Simulation summary

At the rev-vdW-DF2 level, N-N bond scission in adsorbed N2 to give 2 N* on Rh(111) precovered by 6.0 N nm⁻² (slab cell with a surface area of 1.01 nm²) (remark: the layer has a lower arrangement that the search missed) shows a dTS(N–N) of the breaking bond of 1.84 Å, an imaginary frequency of the transition state (magnitude, rigid slab) of 523 cm⁻¹, a Q_ads^TS (Bader, net) of -0.96 e and a ΔZPE‡ (forward) of -0.07 eV. According to rev-vdW-DF2, N2H4* → 2 NH2* on O-precovered Mo(110) (8.0 O/nm²) (slab cell with a surface area of 1.12 nm²) has a dTS(N–N) of the breaking bond of 1.83 Å, an imaginary frequency of the transition state (magnitude, rigid slab) of 540 cm⁻¹, a Q_ads^TS (Bader, net) of -0.10 e and a ΔZPE‡ (forward) of -0.10 eV.